Task: estimate the PBEsol result for hexagonal TiMn₂ (#194) (-1% (0001) biaxial strain).
Answer: relative change in the (0001) interplanar spacing 0.981 %

Q: What does r2SCAN give for monoclinic LaYSc₂O₆ (#8) (uniaxial [100] strain of +2.25%, laterally clamped)?
A: The directional harmonic mean hole mass ⟨1/m_h*⟩⁻¹ is 2.422 mₑ, the total energy per atom referenced to zero strain is 3.595 meV per atom and the axial stress under uniaxial loading (tensile positive) is 4.109 GPa.

Task: estimate the PET-OMat-S (machine-learned potential) result for VNiZn (Imm2).
Answer: K_0 161 GPa

Q: What does PBEsol give for cubic Nb₆PtAl (#200)?
A: The average volume per atom is 16.9 A^3/atom.

Q: What does r2SCAN give for an isolated sheet of CuTe (copper(II) telluride)?
A: The E_vac − E_F is 4.67 eV.

Q: What does PBE give for a sheet of SnSSe (+1.6% biaxial strain in its plane) (remark: without LO-TO splitting)?
A: The highest-frequency Γ mode without LO–TO splitting is 301 cm-1.

Q: What does MS2 give for cubic Mg₂TlCd (#216)?
A: The average DOS within approximately ±0.2 eV of the Fermi level is 0.449 states/eV per atom.

Q: What does PET-OMAD-S (machine-learned potential) give for orthorhombic MoCrO₆ (#38) (+2.4% (001) biaxial strain)?
A: The average volume per atom is 14.1 A^3/atom.